Within PBEsol, the (100) surface of TiSiO4 in Pmn21 (5.6 Å film) (remark: doubtful: a label or description may not fit the structure that was computed) is found to have an electron affinity of 4.59 eV. A sheet of Bi3SbTe6 in Pm (1 layer) was studied in r²SCAN+rVV10 (remark: doubtful), where its electron affinity equals 4.34 eV. Within PBE+D3(BJ), an atomically thin sheet of ordered W0.5Mo0.5Se2 in C2/m, No. 12 (2L) is found to have an electron affinity of 3.84 eV. a (110)-oriented CaBrCl surface in P2/m, No. 10 (14.2 Å slab) was studied in HSE06@PBE, where its electron affinity equals 1.90 eV. Within r²SCAN+D3(BJ), an atomically thin sheet of ordered InSe0.5S0.5 in P3m1, No. 156 (2L) is found to have an electron affinity of 4.49 eV. The (100) surface of HfO2 in Pca21 (10.4 Å film) was studied in PBE, where its electron affinity equals 2.86 eV. Experiment gives HfO2 (phase not stated) an electron affinity of 2.5 eV. An atomically thin sheet of ThTe2I2 in C2/m, No. 12 (2L) was studied in rVV10, where its electron affinity equals 4.60 eV. A film with its surfaces parallel to the (001) planes of FeS2 (approximately 8 Å thick, with Se on the outermost S sites) was studied in HSEsol, where its electron affinity equals 3.97 eV.